Cl-covered Si(001)-2×1, band of the rock of GeH3 bonded to Ge (2 modes per cell) at the reacting site after the step GeH4(g) + Cl* → GeH3* + HCl(g) (at a surface Ge atom next to Si), 2.4 nm² cell by rev-vdW-DF2 (remark: not checked against measurements; the product may have lower forms) => infrared intensity (per cell, field normal to the surface) 0.1 km/mol
amorphous InGaZnO_x (In/Ga/Zn molar ratio 5/1/3), nearest metal to an H on metal at an O vacancy holding one H (charge +1) by r²SCAN ΔSCF (remark: not checked against measurements; a learned potential made the glass; some sites aren't minima in HSE06; some sites include a lasting rearrangement of the glass) => scatter (1σ) of the core-level In 3d binding-energy shift (over 6 sites where that is In) 0.30 eV
CH3CHCH2 on the (0001) surface of ruthenium by optB88-vdW//rev-vdW-DF2 (remark: the same calculation in rev-vdW-DF2 missed its lab check) => adsorption energy (negative if bound) -1.32 eV, formation energy (against CH4(g) and H2(g)) 1.49 eV
a-InGaZnO4 with OH coverage of 6.9 nm⁻², C atom (in CO; bonded to O, and to O and In of the surface) of reacted CO (turned into CHO2 (with OH from the slab, on In and Zn)), at a coverage of 0.86/nm² by PBEsol ΔSCF on r²SCAN+rVV10 geometries (remark: its lab check passed, but had no case like this; one small patch, and a learned potential made the glass; the surface is metastable, as it has a lower form; other products may be lower; less sure, as electrons probably drifted into a level that the hole pulls down) => core-level C 1s binding energy (from the vacuum level of the adsorbate-free surface, calibrated to one measured line) 292.79 eV
2D SnSe (monolayer, SnS prototype), at +4% strain along the armchair axis with the other axis held, uniform polarization reversal at fixed lattice, s is the path length over all atoms by r²SCAN+rVV10 (remark: not checked against measurements) => polar displacement of the metals along the armchair axis at s = 0.15 Å 0.39 Å, polar displacement of the metals along the armchair axis at s = 0.33 Å 0.27 Å, polar displacement of the metals along the armchair axis at s = 0.51 Å 0.14 Å, polar displacement of the metals along the armchair axis at s = 0.73 Å 0.03 Å, polar displacement of the metals along the armchair axis at s = 0.89 Å 0.00 Å
alpha-quartz silicon(IV) oxide (space group P3_221, #154), hafnium at an interstitial site (Hf_i), in the lowest-lying minimum on its diffusion path by HSE06 hybrid DFT (remark: depends on the cell's size; a rival form or path lies close; not checked against measurements) => relaxation volume (charge +4, Fermi level at the valence band top) -38.4 Å³, relaxation volume (charge +4, Fermi level at the conduction band bottom) 29.0 Å³
Mo(PF)F(ads) → Mo(PF)(ads) + F(ads) on the Mo(110) surface by harmonic transition-state theory on optB88-vdW//rev-vdW-DF2 (remark: the same calculation in rev-vdW-DF2 missed its lab check on barriers) => log10 of the forward rate constant in s⁻¹ (200 °C) 6.7, log10 of the forward rate constant in s⁻¹ (300 °C) 7.7, log10 of the forward rate constant in s⁻¹ (400 °C) 8.5, log10 of the backward rate constant in s⁻¹ (300 °C, per site at unit coverages) 10.2
amorphous Si3N4 surface with 4.3 NH2 nm⁻² and 4.3 NH nm⁻², Mo(CO)6 adsorbed on a full inhibitor layer of butanoic acid (bound by nPrCOOH + NH2* → C4H7O2* + NH3; 4.3 per nm²), less one molecule per cell,, cell footprint 1.16 nm², gas pressure set to 10 Pa by transition-state theory on HSE06-D3(BJ)//r²SCAN+rVV10 (remark: not checked against measurements; one patch of a glass that a learned potential made; the slab has a lower form; with estimated vibrations) => log10 of the equilibrium fractional coverage by the intact molecule, ignoring reactions (250 °C) -7.0
amorphous HfO2 with 6.7×10¹⁴ OH/cm², reaction [C5H7O2]* + HfI4 → I* + [C5H7O2]HfI3* at a full inhibitor layer of acetylacetone (enol) (bound by Hacac + OH* → C5H7O2* + H2O; 3.3 per nm²), less one molecule per cell,, cell footprint 1.19 nm², gas pressure set to 10 Pa by transition-state theory on ωB97M-V//r²SCAN+rVV10 (remark: not checked against measurements; from a constrained structure, not a true saddle; one patch of a glass that a learned potential made; the constraint may raise the top; the product can fall back, so it assumes a further step that takes 1 s; with estimated vibrations) => log10 of the net rate per site in s⁻¹, ignoring competing reactions (150 °C) -20.0, log10 of the net rate per site in s⁻¹, ignoring competing reactions (250 °C) -16.2, log10 of the net rate per site in s⁻¹, ignoring competing reactions (350 °C) -13.7
amorphous Al2O3 with 7.2 OH per nm², reaction [C2H5O]* + Mo(CO)6 → [C2H5O]Mo(CO)5* + CO at a full inhibitor layer of ethanol (bound by EtOH + OH* → C2H5O* + H2O; 5.4 per nm²), less one molecule per cell,, 1.11 nm² cell, gas at 10 Pa by transition-state theory on r²SCAN+rVV10 (remark: not checked against measurements; one patch of a glass that a learned potential made; the slab has a lower form; with estimated vibrations) => Arrhenius activation energy of the reaction from the adsorbed state (250 °C) 1.83 eV, log10 of the prefactor of the reaction from the adsorbed state in s⁻¹ (250 °C) 13.1, log10 of the rate constant of the reaction from the adsorbed state in s⁻¹ (250 °C) -4.5, log10 of the reverse rate constant in s⁻¹ (250 °C) 7.3, log10 of the reaction probability per collision (250 °C) -15.6
tetragonal P42/nmc ZrO2 with Mg substituting 6.25% of the cation sites and charge-compensating vacancies on 3.12% of the O sites, +2% biaxial strain relative to the polar phase's (111) plane, lowest-energy orientation for this phase, one Zr30Mg2O62 SQS cell by r²SCAN+rVV10 (remark: the tetragonal cell is distorted, and is tetragonal only on average) => mean Born effective charge of Mg 2.24 e, mean Born effective charge of Zr 5.30 e, mean Born effective charge of O -2.64 e
3C-SiC (space group F-43m), N on C's site next to a vacancy of Si, 3C polytype, charge 0, spin 3/2, about C3v symmetry, nucleus: Si with 4 C at 1.84 to 1.90 Å, 1.84 Å from the atom with the most spin, mean of 3 alike by PBEsol on HSE06 geometries (remark: a state with opposed spins is lower; not HSE06's ground state; the isotropic part lacks core polarization) => isotropic ²⁹Si hyperfine coupling a 8.42 MHz, axial ²⁹Si hyperfine coupling b (A∥ = a + 2b) 0.06 MHz